DFT results

Mg4VO5 (C2/m), temperature: 300 by r2SCAN+U (remark: without scattering by spins) → mean lattice thermal conductivity with one isotope of each element at 300 K by the Boltzmann equation in r2SCAN+U 30.30 W/(m K), lattice thermal conductivity along a at 300 K by the Boltzmann equation in r2SCAN+U 27.56 W/(m K), lattice thermal conductivity along c at 300 K by the Boltzmann equation in r2SCAN+U 25.73 W/(m K)